Calculated properties

Sn2AlTaO6 (space group #123); rSCAN; heat of formation -2.3 eV atom⁻¹
Sc2Ge2Te5 (space group P-3m1); rev-vdW-DF2; heat of formation -0.7 eV atom⁻¹
Ge3Cl8 (space group #14); DFT (LDA) (remark: doubtful: it includes the strain energy of another functional's geometry); heat of formation -0.9 eV atom⁻¹
Ge3Si (space group #186); PBE+D2 (remark: doubtful: it includes the strain energy of another functional's geometry); heat of formation 0.0 eV atom⁻¹
AgLiZnS2 (space group #119); RPBE (remark: doubtful: it includes the strain energy of another functional's geometry); heat of formation -0.4 eV atom⁻¹
FeS (space group #129); DFT (LDA); heat of formation -0.7 eV atom⁻¹; vs experimental value: FeS (α, iron-rich pyrrhotite): formation enthalpy -100 kJ/mol
Al2BiBr (space group Cm); MACE-MPA-0 (machine-learned potential) (remark: doubtful: it includes the strain energy of another functional's geometry); heat of formation -0.1 eV atom⁻¹
Cd3Zn3Se2Te4 (space group #156); PBE+D3(BJ) (remark: doubtful: it includes the strain energy of another functional's geometry); heat of formation -0.5 eV atom⁻¹
Pb2ZrTiO6 (space group #107); DFT (LDA); heat of formation -2.8 eV atom⁻¹
BaSrZr2O6 (space group #123); optB88-vdW (remark: doubtful: it includes the strain energy of another functional's geometry); heat of formation -3.6 eV atom⁻¹
CsPbBr3 (space group #140); PET-MAD-S 1.6 (machine-learned potential); heat of formation -1.6 eV atom⁻¹
Na6NP (space group #187); DFT-PBEsol; heat of formation 0.0 eV atom⁻¹